Computed values

tetragonal ordered Sc0.5Al0.5N (P4/mmm), +0.8% biaxial strain parallel to (001) by r²SCAN -> energy relative to the unstrained cell 1.660 meV/atom, mean in-plane stress, positive in tension 3.516 GPa
Hf3Ni6Zn2Ga (Immm) by OFR2 -> density of states within about 0.4 eV of the Fermi level 0.664 states/eV per atom
tetragonal Ga4BP5 (I-4) by AM05 -> mean electron effective mass 0.31 electron masses
hexagonal InV4MgN2 (P-6m2) by GGA-PBEsol -> volume 12.7 Å³ per atom